Calculated properties

Calculations on HgPtSr2 (Amm2) with r2SCAN+rVV10 yield a negative of the reaction energy for N2 uptake of 2.10 eV per molecule.
With r2SCAN, we obtain for In3Ho2 (P4/m) (remark: 4f moments left out) a net magnetic moment μ of 0.00 μ_B/atom.
With r2SCAN, we obtain for Ru3B (R-3c) a D_calc of 10.64 g/cm3, a cohesive energy (E_coh) of 6.12 eV per atom and a Fermi-level density of states of 1.235 per eV per atom.
Calculations on the Cs4PtN6 (112) surface (I-42d) with r2SCAN+rVV10 yield a surface energy σ of 0.27 J m-2.
Calculations on the AlNi9Lu2 (112) surface (Cmmm) with r2SCAN yield a surface energy σ of 2.22 J m-2.
With r2SCAN, we obtain for Rh5V3 (Amm2) a volume per atom of 13.5 Å^3/atom.
With r2SCAN, we obtain for PbSr3O (P6_3/mmc) a D_calc of 5.68 g/cm3, a decomposition energy (negative if stable) of 29 meV per atom and a cohesive energy (E_coh) of 3.85 eV per atom.
With r2SCAN+U, we obtain for Mg2ZrV2O6 (Pnma) a calculated band gap E_g of 2.56 eV.
With HSE06+D3, we obtain for MoSbO5 (Pc) a volume per atom of 12.4 Å^3/atom.
Calculations on CsBiMnCl6 (P312) with r2SCAN+U+rVV10 yield an enthalpy of formation of -1.58 eV per atom.
With r2SCANh, we obtain for LaScB6H24 (Fm-3) an average H2 desorption energy for complete release of 0.36 eV per molecule and a total releasable H2 content by weight of 8.86 %.
Calculations on K2Ti5Se8 (Pm) (double counting: fixed, bands: r2scan, kelvin: 600) with r2SCAN+DMFT at 600 K with a fixed double counting, paramagnetic yield a DMFT gap in the paramagnetic phase of 0.0 eV, a largest long-lived local moment of the paramagnet along a single axis from dynamical mean-field theory of 0.82 μ_B and a maximum DMFT instantaneous local moment √⟨m_z²⟩ of 1.65 μ_B.